DFT results

crystal  space group  system  functional  remark  result
BiSO  I4/mmm  -  DD-PBE0  -  calculated minimum direct band gap 1.549 eV
NaAgHgGeSSe3  P1  +2% biaxial strain in the (010) plane  DFT-r2SCAN  -  average volume per atom 26.8 Å3/atom
NiCoO2  R-3m  +3.6% biaxial strain in the (0001) plane  rigid-ion Morse (force field)  -  average volume per atom 14.1 Å3/atom
Ba6S5Te  C2/m  -  DFT-HSE06  doubtful: it includes the strain energy of another functional's geometry  heat of formation -2.23 eV per atom
Ta2Ru3VN6  P-6m2  in the Ta2Nb3VN6 lattice  optPBE-vdW  -  density of electronic states g(E) within roughly 0.4 eV on either side of the Fermi level 0.861 states/eV per atom
MgLi2SnSe3Te  Cm  -  r2SCAN+SOC  -  calculated electronic band gap 1.52 eV
MgSnBr6  R-3  -  evGW@r2SCAN  -  calculated electronic band gap 3.51 eV
SnGe3  P3m1  -2% [11-20] uniaxial strain  DFT-r2SCAN  -  cell parameter a 4.159 angstrom; cell parameter along the c axis 6.897 angstrom; density 5.483 g/cm^3; mean nearest-neighbour (NN) spacing 2.504 angstrom; minimum first-shell distance around Sn 2.580 angstrom; longest Sn bond length in the first coordination shell 2.658 angstrom
MgCdHg2Te4  P3m1  -  PET-OMAD-S+D3(BJ) (machine-learned potential)  -  average volume per atom 32.9 Å3/atom
KGaF3  P-1  -  vdW-DF2  -  Hill shear modulus 11.10 GPa; Hill Young's modulus EH 28.83 GPa; highest Γ-point phonon frequency of the simulation cell 547.7 1/cm; Hill-averaged Poisson ratio 0.299; polycrystalline P-wave velocity 3.581 km s⁻¹; polycrystalline shear wave velocity 1.917 km s⁻¹
TiPt4Al3  I4/mmm  in the TiRu4Al3 lattice  r2SCAN+SOC  -  density of electronic states g(E) within roughly 0.2 eV on either side of the Fermi level 0.391 states/eV per atom
Hf2Pt2AlSb  I-42d  -  mTASK  -  calculated electronic band gap 1.43 eV
Be2Hg2ZnS5  I-4m2  -  SCAN+rVV10  doubtful: it includes the strain energy of another functional's geometry  heat of formation -0.72 eV per atom
MnIr2Al3  P4/mmm  -  DFT-HSE06  doubtful: it relaxed to a cell whose proportions differ from the given one's by over 8%  heat of formation -0.80 eV per atom
In2Al3GaAs4P2  Cm  at a pressure of 4 GPa  PET-OMat-S+D3(BJ) (machine-learned potential)  -  average volume per atom 22.5 Å3/atom
MgHg2ZnTe4  Pmm2  -  PET-MAD-S 1.6 (machine-learned potential)  -  Hill shear modulus 14.73 GPa; Hill Young's modulus EH 39.42 GPa; highest Γ-point phonon frequency of the simulation cell 251.3 1/cm; Hill-averaged Poisson ratio 0.338; polycrystalline P-wave velocity 3.101 km s⁻¹; polycrystalline shear wave velocity 1.534 km s⁻¹
Ir7Sn  Fm-3m  -  DFT (LDA)  -  average volume per atom 14.5 Å3/atom
CaMg2Ag2  I4/mmm  +2% biaxial strain in the (100) plane  N12  -  density of electronic states g(E) within roughly 0.2 eV on either side of the Fermi level 0.510 states/eV per atom; strain energy per atom 2.146 meV atom⁻¹; average in-plane stress (tensile positive) 0.580 GPa
Ca2VO4  Fd-3m  -  AM05  -  calculated electronic band gap 0.00 eV
In2PAs  Pmn2_1  -  MS-B86bl  -  calculated minimum direct band gap 0.207 eV
pyrite-type MgO2  -  under biaxial strain of -1% in the (001) plane  PBEsol+D3(BJ)  -  average volume per atom 9.1 Å3/atom
BaSrCa2P2O  I4mm  +1% [001] uniaxial strain, lateral dimensions fixed  MACE-MPA-0 (machine-learned potential)  without LO-TO splitting  maximum zone-center phonon frequency (no LO-TO splitting) 378 1/cm
YCu3P  I4mm  -  PET-OMAD-S (machine-learned potential)  -  average volume per atom 14.8 Å3/atom
La2CF2  P-3m1  -  RPA@r2SCAN  -  heat of formation -2.40 eV per atom